ordered Mg0.5Hg0.5Te in Pmn21, #31 by GGA-PBEsol => mean electron effective mass 0.07 electron masses
Pd2Se2IBr3 in Pm, #6, lattice fixed to that of Pd2Te2IBr3 by rVV10 (remark: without LO-TO splitting) => highest zone-center phonon frequency 214 cm⁻¹